| compound | space group | method | remark | mixing enthalpy with respect to Fm3̄m SrPo and Fm3̄m SrS [meV atom⁻¹] |
|---|---|---|---|---|
| Sr4Po3S | Pm-3m | PBEsol | doubtful: the cell and its end members may not have kept one structure | 99.60 |